Computed values

an isolated slab with 5 metal-atom layers built from bulk P21/c ZrO2 in the (111) orientation (after adsorption of 3 NH3 per 49 Å² on each of the two surfaces) was studied in one-shot HSE06 on r2SCAN+rVV10 orbitals and geometries (remark: not checked against measurements; sensitive to the arrangement of H), where its ΔIP vs. bare film (bulk VBM reference, mean of both surfaces) equals -2.68 eV.
Within one-shot HSE06 on r2SCAN+rVV10 orbitals and geometries, a slab model of the tetragonal Hf0.5Zr0.5O2 (001) surface (P42/nmc, free-standing, 6 cation layers) (indices defined for lattice constants 3.6, 3.6, 5.2 Å, hafnium and zirconium occupying alternate planes, double-sided adsorption with 2 H2O per side in a 26 Å² cell) (remark: not checked against measurements; it may have no barrier to the lower form; sensitive to the arrangement of H; only metastable) is found to have a ΔIP vs. bare film (bulk VBM reference, mean of both surfaces) of -1.62 eV.
a free-standing (011) slab of polar orthorhombic (Pca21) HfO2 with 8 cation layers (polar c direction, ε_∥ = +1.5% (biaxial), each 38 Å² cell carrying 1 extra OH⁻ on its positive surface and 1 extra H⁺ on its negative surface) was studied in one-shot HSE06 on r2SCAN+rVV10 orbitals and geometries (remark: not checked against measurements; sensitive to the arrangement of H), where its ΔIP vs. bare film (bulk VBM reference, mean of both surfaces) equals 0.49 eV.